[r²SCAN+rVV10] Nb2MnSi2 in No. 127, (100)-oriented surface, 12.6 Å thin film (remark: not the ground state): WF = 3.93 eV
[GAM] Sc2GaAlN4 in No. 82, neutral N_i center, 32-atom supercell, referenced to the pure elements (remark: doubtful: it includes the strain energy of another functional's geometry): ΔE_f = 2.85 eV